DFT results

formula	symmetry	functional	density of states within about 0.4 eV of the Fermi level [states/eV per atom]
Nb3As2P	Imm2	BEEF-vdW	0.288
GaBPSb	Cm	MS1	0.054